Calculated properties

Formula & Space group & System & Functional & Remark & Orientation-averaged phonon thermal conductivity at T = 300 K from r²SCAN+U Boltzmann transport calculations [W/(m K)] & Lattice thermal conductivity along the least conductive direction at 300 K (BTE, r2SCAN+U) [W/(m K)] & Ratio of maximum to minimum directional lattice thermal conductivity at 300 K from the Boltzmann transport equation with r2SCAN+U \\
\hline
Cs$_{2}$Ni$_{2}$W$_{3}$O$_{12}$ & P2$_{1}$3 & temperature: 300 & Boltzmann equation in r2SCAN+U & without scattering by spins & 0.78 & 0.78 & 1.00 \\